Simulation summary

cubic Y3ScCu4 (No. 229), +3% (001) biaxial strain, out-of-plane dimension fixed by PET-MAD-S 1.6 (machine-learned potential) → energy relative to the unstrained cell 18.55 meV/atom, mean in-plane stress, positive in tension 4.759 GPa
Y3Sc2AlN6 (P3m1), +2.4% uniaxial strain along [11-20] by DFT (PBE) → energy relative to the unstrained cell 5.430 meV/atom, uniaxial stress, positive in tension 5.740 GPa
wurtzite CuCl (P63mc), -1% uniaxial strain along [1-100] by GFN1-xTB (tight binding) → energy relative to the unstrained cell 0.234 meV/atom, uniaxial stress, positive in tension -0.356 GPa
K2SiF6 (Fm-3m), -1% biaxial strain in the (111) plane by PET-MAD-S 1.6+D3(BJ) (machine-learned potential) → energy relative to the unstrained cell 0.567 meV/atom, mean in-plane stress, positive in tension -0.609 GPa
Si3GeSn2 (Imm2), +2% uniaxial strain along [010], other dimensions held by GFN1-xTB (tight binding) → energy relative to the unstrained cell 3.608 meV/atom, uniaxial stress, positive in tension 2.221 GPa
monoclinic SnGe3Te4 (No. 12), under uniaxial strain of -1.2% in the [100] direction by DFT (r2SCAN) → energy relative to the unstrained cell 0.918 meV/atom, uniaxial stress, positive in tension -0.813 GPa
rhombohedral CdHgAsI (No. 160), -3% (0001) biaxial strain, out-of-plane dimension fixed by DFT-LDA → energy relative to the unstrained cell 23.22 meV/atom, mean in-plane stress, positive in tension -4.162 GPa
monoclinic CdZnMo2O8 (No. 3), +0.8% (100) biaxial strain by PET-OMat-S (machine-learned potential) → energy relative to the unstrained cell 0.857 meV/atom, mean in-plane stress, positive in tension 1.377 GPa
rhombohedral CdTiN2 (No. 166), +1.6% (0001) biaxial strain, out-of-plane dimension fixed by PET-OMat-S (machine-learned potential) → energy relative to the unstrained cell 8.693 meV/atom, mean in-plane stress, positive in tension 7.203 GPa
Li2TaNbO6 (C2), +1% biaxial strain in the (100) plane by SevenNet-l3i5 (machine-learned potential) → energy relative to the unstrained cell 0.920 meV/atom, mean in-plane stress, positive in tension 1.149 GPa
tetragonal EuMnCoAs2 (No. 119), under uniaxial strain of +1.2% in the [110] direction by SevenNet-0 (machine-learned potential) → energy relative to the unstrained cell 0.543 meV/atom, uniaxial stress, positive in tension 0.831 GPa
Pt2NiCu9 (P4/mmm), +3.6% shear strain between [001] and [100] by DFT (PBEsol) → energy relative to the unstrained cell 4.466 meV/atom